Calculated properties

compound	space group	functional	heat of formation [eV per atom]
YGaGe	Cc, No. 9	r2SCAN	-0.72
Ga2GeV12S24	Imm2, No. 44	r2SCAN	-1.10
Cu13Ge3WS16	P-43n, No. 218	r2SCAN	-0.44
Sc3BiPO	P21/m, No. 11	r2SCAN	-1.85
Na2CePa2Se6	C2/m	r²SCAN+rVV10	-1.66
Li2CeCoH8	P-3m1, No. 164	r2SCAN	-0.46
La2Cu2Au	C2/m	r2SCAN	-0.41
Zr4Co2Al5	P2/m, No. 10	r2SCAN	-0.42
AgScTe2	R-3m, No. 166	r²SCAN+rVV10	-0.87
Hf3Fe8Ir	R3m, No. 160	r2SCAN	-0.26
Cu2MnO5	P-1	r²SCAN+U	-0.96
CoBr2·4H2O	P21/c, No. 14	r²SCAN+U+rVV10	-1.02
K4SI2	I4/mmm, No. 139	r²SCAN+rVV10	-1.43
Rb3Mn2I2Cl5	I4/mmm, No. 139	r²SCAN+U+rVV10	-1.81
Cs3TlHg2Br8	P-3m1, No. 164	r²SCAN+rVV10	-1.23
CuSbAsO6	C2/c, No. 15	r2SCAN	-1.21
C14 PrMn2	P63/mmc	r2SCAN	0.02
NbFeGe	Amm2, No. 38	r2SCAN	-0.35
Zr6Co2Cu	Immm	r2SCAN	-0.10
KAgBaCl4	P21/m, No. 11	r²SCAN+rVV10	-2.07
Ru2ZrIn	Fm-3m	r2SCAN	-0.45
LiCaMnF6	C2/c, No. 15	r²SCAN+U	-3.36
Sr6InSi2	Immm, No. 71	r2SCAN	-0.40
MgHf2Ga9	P4/mmm, No. 123	r2SCAN	-0.24